{"compound": "Si(111) slab with H surface coverage of 3.9 atoms per square nanometre, built from the bare (2×2) surface with adatoms and rest atoms", "system": "periodic surface cell, 1.53 nm² in area", "method": "r2SCAN+rVV10", "remark": "from a provisional projection", "mean ICOHP of the intact back bonds to Si before the modification (surface Si bonded to 1 H of the added atoms) [eV]": -4.62, "mean ICOHP of the intact back bonds to Si after the modification (surface Si bonded to 1 H of the added atoms) [eV]": -4.50}